First-principles data

Crystal & Space group & Functional & Magnetisation μ$_{0M}$ [T] \\
\hline
RbCdRuBr$_{6}$ & C2, No. 5 & r²SCAN+rVV10 & 0.040 \\